DFT results

According to GGA-PBEsol, the band of the rock of NH2 bonded to Ga (4 modes per cell) at the reacting site before the step N-H* + HfCl4 → N-HfCl3* + HCl on GaN(10-10), with one NH2 on each top Ga and one H on each top N (1.0 nm² cell) (remark: not checked against measurements; rough, from few k-points) has an infrared intensity (per cell, summed over both in-plane directions) of 280 km/mol.
According to HISS, H-decorated O vacancy near the interface of amorphous La₂O₃ on amorphous SiO₂ (distance from interface 1 into the amorphous La₂O₃: 3.1 Å) (remark: one site in one model; not checked against measurements) has a binding energy (positive if bound) relative to a free H atom (charge +1 before and after) of 3.50 eV, a binding energy (positive if bound) relative to a free H atom (charge 0 before and after) of 3.50 eV, a binding energy (positive if bound) relative to a free H atom (charge -1 before and after) of 3.52 eV and a binding energy (positive if bound) relative to a free H atom (Fermi level at the CBM of amorphous La2O3) of 3.52 eV.
According to r2SCAN+rVV10, P21/c Hf₀.₂₅Zr₀.₇₅O₂ with 12.5% of the cations replaced by Ga, charge-balanced by O vacancies at 3.12% site concentration (fully relaxed, single Zr₂₁Hf₇Ga₄O₆₂ SQS) (remark: not checked against measurements) has a shortest edge of the pseudocubic cell of 5.108 Å, a middle edge of the pseudocubic cell of 5.158 Å and a longest edge of the pseudocubic cell of 5.299 Å.
According to harmonic transition-state theory on rev-vdW-DF2, the splitting of AlH₂(CH₃)* into AlH₂* and CH₃* on the Ni₂Al₃(101̄1) surface with aluminum as the outermost layer (remark: this method missed its lab check on barriers) has a log10 of the forward rate constant in s⁻¹ (200 °C) of 5.0, a log10 of the forward rate constant in s⁻¹ (300 °C) of 6.2, a log10 of the forward rate constant in s⁻¹ (400 °C) of 7.1, a log10 of the backward rate constant in s⁻¹ (300 °C, per site at unit coverages) of 6.4 and a log10 of the reaction probability per collision from the gas (300 °C) of 0.0.
At the r²SCAN level, the (Si_Hf + Sr_Hf) complex in monoclinic HfO₂ (charge -2, atom: Sr with 8 O at 2.27 to 3.13 Å, part of the defect) shows a Bader charge of Sr (ground state) of 1.59 e.
At the r2SCAN with a full core hole level, an O atom (neighbours Ga at 1.84 Å (which has 4 O), Zn at 1.92 Å (4 O), In at 2.20 Å (6 O)) in amorphous phase of In-Ga-Zn-O with 2:2:1 cation stoichiometry (melt-quench model no. 7, without defects, 1 eV smearing, energy calibration from the experimental ZnO peak position) (remark: such values missed their lab check; a learned potential made the glass) shows an onset of the O K-edge absorption (where the cross-section reaches 0.25 Mb) of 531.93 eV, a centroid of the O K-edge absorption (over 528 to 548 eV) of 538.88 eV, a peak energy of the O K-edge absorption (1st of 3 peaks) of 533.7 eV, a peak energy of the O K-edge absorption (2nd of 3 peaks) of 537.0 eV and a peak energy of the O K-edge absorption (3rd of 3 peaks) of 547.2 eV.
At the r2SCAN ΔSCF on r2SCAN+rVV10 geometries level, an O atom (bonded to C and Si, and to Ge of the surface) of intact adsorbed SiMe3(OMe) on bare Ge(100) slab with p(2×2) dimer buckling (coverage 0.78 × 10¹⁴ cm⁻²) (remark: its lab check passed, but had no case like this) shows a core-level O 1s binding energy (from the vacuum level of the adsorbate-free surface, calibrated to one measured line) of 537.92 eV.
According to HSE06-D3(BJ)//r2SCAN+rVV10, the etch step (*O)SiCl3 + HCl(g) → *OH + SiCl4(g) (HCl breaking the last Si-O back bond; once the site has reacted with 2 HCl) on α-cristobalite SiO₂(101) surface with 4.9 single silanols/nm² (lateral cell size: 1.63 nm²) (remark: r2SCAN+rVV10 missed its lab check on barriers) has an activation barrier (from the adsorbed state) of 1.91 eV, a transition-state energy (relative to the separated reactants) of 1.41 eV and a reverse barrier (from the adsorbed products) of 1.33 eV.
According to r2SCAN+rVV10 on rev-vdW-DF2 geometries, an ordered monolayer of the thiol C18H38S (R-SH → RS* + H*, R = octadecyl, H* on a surface anion) on bare tetragonal SrTiO3(001), SrO-ended (3.3 molecules/nm², 1 per cell) (remark: this kind of calculation missed its lab check; such changes were mostly too negative) has a change in work function on coating (the step in the vacuum level, with no band bending) of 2.59 eV.
At the HSE level, interstitial hydrogen near the interface of amorphous SiO₂ on (2̄01) β-Ga₂O₃ (0.1 Å into the β-Ga2O3 from interface 2, bonded to 1 O at charge +1, bonded to 1 Ga at charge -1) (remark: one site in one model; the H stays a proton, with its electrons on the stack's own atoms) shows a net spin moment (charge state 0) of 1 μB, a length of the H atom's shortest bond, to O (charge state 0) of 0.979 Å, an intrinsic atomic orbital (IAO) charge of the H atom (charge state 0) of 0.39 e and a largest Hirshfeld spin of one atom, on Ga (charge state 0) of 0.53 μB.
According to DD-r2SCAN, the (V_Ge + Hᵢ) complex in zinc-blende SiGe [F4̄3m] (alloy with ordered site occupancy, spin-only moment 1 μ_B at charge state 0, 0 μ_B at charge state -1) (remark: the same atoms are lower as another defect; the spin is unsure; a lower electronic state was found; such values missed their lab check) has a vertical emission energy if radiative (electron capture at charge 0) of 0.25 eV and a vertical photoionization energy (hole release from charge 0) of 0.85 eV.
According to rev-vdW-DF2 on r2SCAN+rVV10 geometries, a lone indium (In) atom on free-standing pristine monolayer h-BN, lattice stretched 2% in both in-plane directions (remark: not checked against measurements) has a barrier to pass through the sheet from where it lands of 8.89 eV.
At the rev-vdW-DF2 level, the reaction Si2Cl6* → 2 SiCl3* on Co/Si-terminated CoSi(100) precovered with 0.6 iPr-dad per nm² (1.56 nm² cell, iPr-dad: 1,4-diisopropyl-1,4-diazabutadiene) (remark: this method missed its lab check on clean surfaces' barriers; the saddle is mainly another motion than the bond's breaking; the clean surface's cell may differ in width; further bonds break past the saddle) shows an energy of the transition state less that on the clean surface, both relative to the gas of 0.06 eV.
At the LAK on r2SCAN geometries level, an O atom (bonded to 1 Ga and 2 Zn; 3.74 Å from the defect) at an O vacancy holding two H (charge +2; as one H on metal and a hydroxyl; the missing O was bonded to 1 Ga and 3 Zn; nearest metals Ga at 1.7 Å, Zn at 2.1 Å, Zn at 2.3 Å, Zn at 2.9 Å and Ga at 3.4 Å) in amorphous gallium zinc oxide with an atomic Ga:Zn ratio of 1:2 (remark: such values missed their lab check; a learned potential made the glass) shows a quadrupole coupling C_Q of ¹⁷O of 4.26 MHz.
According to HSE, C on Si's site next to S on Si's site in diamond cubic Si [Fd-3m] (in its lowest form at each charge) has a transition level above valence band (+1/0) of 0.41 eV, a pressure coefficient of the transition level's height above the valence band (+1/0) of -13 meV/GPa and a pressure coefficient of the transition level's depth below the conduction band (+1/0) of -4 meV/GPa.
According to r2SCAN-D4/SMD//B3LYP-D4, the aqueous cleavage of the Si-O bond of Si(CH3)3-OH (a cluster model of a low-k organosilicate) by OH⁻ (3 further explicit waters, etchant at 1 mol/L, associative path) (remark: this method missed its lab check) has a Gibbs energy of the reactant complex relative to the separated reactants (25 °C) of 1.7 kJ/mol, a Gibbs energy of the first transition state relative to the separated reactants (Si-O forms, 25 °C) of 73.4 kJ/mol, a Gibbs energy of the intermediate relative to the separated reactants (adduct, 25 °C) of 65.1 kJ/mol, a Gibbs energy of the second transition state relative to the separated reactants (Si-O breaks, 25 °C) of 75.8 kJ/mol and a Gibbs energy of the product complex relative to the separated reactants (25 °C) of 2.3 kJ/mol.